Computed values

With SevenNet-0 (machine-learned potential), we obtain for LiCu₂SbS₄ in I-42m, no. 121 (lattice parameters set to LiCu₂BiS₄ values) a lowest optical phonon at the zone centre (negative if imaginary) of 67.12 cm⁻¹.
Calculations on Hf2AuCu in P4/mmm with rMS-RPBEl yield a volume of 17.8 Å³ per atom.
With r²SCAN, we obtain for SrCaTi₂F₁₀ in C2, no. 5 a highest zone-centre vibration of the computed cell of 588.4 cm⁻¹, a largest spin moment on one atom of 0.755 μB and an energy of mixing from CaTiF5 and SrTiF5 in the C2/c structure of 1.861 meV/atom.
Calculations on AlBN₂ in P-4m2, no. 115 (-0.75% (110) biaxial strain) with r²SCAN yield a volume of 8.0 Å³ per atom.
With r²SCAN, we obtain for MgAg₂SnTe₄ in I-4, no. 82 (remark: without LO-TO splitting) a top optical phonon of 246 cm⁻¹.
With r²SCAN, we obtain for Al₂NP in Pmn2₁, no. 31 (-1% (001) biaxial strain) an energy relative to the unstrained cell of 3.039 meV/atom and a mean in-plane stress, positive in tension of -3.300 GPa.
Calculations on Mo₂IrRh in I4/mmm, no. 139 with GGA-PBEsol yield an elastic constant C13 of 218.1 GPa, an elastic constant C33 of 537.2 GPa, an elastic constant C44 of 224.2 GPa, a Drude plasma energy (mean over directions) of 7.416 eV, a Drude plasma energy (in the basal plane) of 7.632 eV and a Drude plasma energy (along c) of 6.965 eV.
With GGA-PBEsol, we obtain for TaW4 in R-3m (+2% biaxial strain in the (11-20) plane, other dimensions held) a lowest optical phonon at the zone centre (negative if imaginary) of 152.7 cm⁻¹.
Calculations on YPtAs in P63mc with r²SCAN yield a lowest optical phonon at the zone centre (negative if imaginary) of 63.62 cm⁻¹.
Calculations on Ba2RuInO6 in Fm-3m with r2SCAN+D3(BJ)-ATM (remark: not the ground state) yield a largest spin moment on one atom of 1.755 μB.
With MS-B86bl, we obtain for dicobalt silicide (Co₂Si) in Fm-3m, no. 225 (remark: doubtful) a net moment of 0.00 μB per atom.
Calculations on ScCu₄Zn in F-43m, no. 216 with r²SCAN yield a density of states within about 0.2 eV of the Fermi level of 0.473 states/eV per atom.